First-principles data

When Sr2Ru5Ga9 (I4/mmm) is calculated with r2SCAN, the shortest Ru–Ga distance is 2.42 angstrom, the NN Ga–Ga separation is 2.58 angstrom and the shortest Sr–Ga distance is 3.06 angstrom.
We ran r2SCAN on La5AgSi2 (I4/mcm) and found that its NN Si–Si separation is 2.49 angstrom, its shortest La–Si distance is 3.16 angstrom and its shortest La–Ag distance is 3.37 angstrom.
We ran r2SCAN on Er2Ni2Ga (Immm) and found that its NN Ni–Ni separation is 2.45 angstrom, its shortest Ni–Ga distance is 2.51 angstrom and its shortest Er–Ni distance is 2.79 angstrom.
We ran r2SCAN on TiRhPtZn (I-4m2) and found that its shortest Rh–Zn distance is 2.67 angstrom, its shortest Ti–Pt distance is 2.67 angstrom and its shortest Ti–Rh distance is 2.67 angstrom.